Computed values

[r²SCAN+rVV10] C10H11NO2 (space group P-1): 45 component of the elastic stiffness tensor in Voigt notation = 5.9 GPa, 46 component of the elastic stiffness tensor in Voigt notation = 2.5 GPa, 56 component of the elastic stiffness tensor in Voigt notation = 0.5 GPa
[r²SCAN] Al3GaIn4Ba2 (space group P-4m2, no. 115): occupation n_4s per Ga atom = 1.2, occupied Ga 4s band centre relative to E_F = -6.02 eV, occupation n_4p per Ga atom = 2.2, occupied Ga 4p band centre relative to E_F = -3.03 eV, occupation n_3p per Al atom = 2.3, occupied Al 3p band centre relative to E_F = -2.91 eV
[r²SCAN] LaAg4Zn8 (space group I4/mmm): lanthanum electric field gradient (V_zz) = 9.08 ×10²¹ V/m², lanthanum electric field gradient (EFG) asymmetry parameter = 0.00, absolute value of eQV_zz/h at the lanthanum nucleus = 45.2 MHz, highest zero-field quadrupole resonance frequency of the La nuclei = 9.69 MHz, silver electric field gradient (V_zz) = -3.14 ×10²¹ V/m², silver electric field gradient (EFG) asymmetry parameter = 0.98
[r²SCAN+rVV10 shifted to the HSE06 gap] ErCaTlBr6 (space group P-31c, no. 163): n_o(589 nm) = 1.92, index of refraction for c-polarized light (589 nm) = 1.91
[r²SCAN] vuagnatite (CaAlSiO5H): calcium electric field gradient (V_zz) = -2.81 ×10²¹ V/m², calcium electric field gradient (EFG) asymmetry parameter = 0.12, absolute value of eQV_zz/h at the calcium nucleus = 2.78 MHz, highest zero-field quadrupole resonance frequency of the Ca nuclei = 0.594 MHz, aluminum electric field gradient (V_zz) = 2.50 ×10²¹ V/m², aluminum electric field gradient (EFG) asymmetry parameter = 0.83
[r²SCAN] Ta6ZrC3S6 (space group C2/m, no. 12): N(E_F) with SOC = 0.33 per eV per atom, cohesive energy with SOC = 6.82 eV/atom
[r²SCAN] Zn2ZrSc2 (space group P4/mbm, no. 127): ρλ along the worst axis = 30.0 ×10⁻¹⁶ Ω m², transport spin polarisation = 17 %
[r²SCAN] AgKRbH3 (space group P21/m, no. 11): average QTAIM atomic volume of Rb = 32.0 Å^3, average QTAIM atomic volume of K = 23.1 Å^3, average QTAIM atomic volume of Ag = 35.6 Å^3, average QTAIM atomic volume of H = 15.6 Å^3
[r²SCAN+rVV10] C6H4N2O10Zn (space group C2/c, no. 15): distance to the convex hull = 449 meV/atom, cohesion energy = 4.81 eV/atom, density ρ = 2.48 g/cc
[r²SCAN] InIrMg4 (space group C2/c, no. 15): N(E_F) with SOC = 0.42 per eV per atom
[r²SCAN] ZrPd5Sn (space group P4/mmm): unscreened plasma frequency = 2.84 eV, √⟨v_F²⟩ = 4.50 ×10⁵ m/s, product of electrical resistivity ρ and carrier mean free path λ = 32.6 ×10⁻¹⁶ Ω m², smallest intraband plasma frequency = 2.71 eV, highest plasma frequency ω_p in any direction = 2.90 eV, product of resistivity and electron mean free path along the most favourable axis = 31.2 ×10⁻¹⁶ Ω m²
[r²SCAN] La4RhPtAu2 (space group P2/m): DOS at the Fermi level = 0.54 per eV per atom